We ran PBE on SeTeZn2 (P3m1) (remark: without LO-TO splitting) and found that its highest-frequency Γ mode without LO–TO splitting is 197 1/cm.
We ran PBE on Pb3Si (P3m1) and found that its softest optical mode frequency at q = 0 (negative if unstable) is 11.00 1/cm.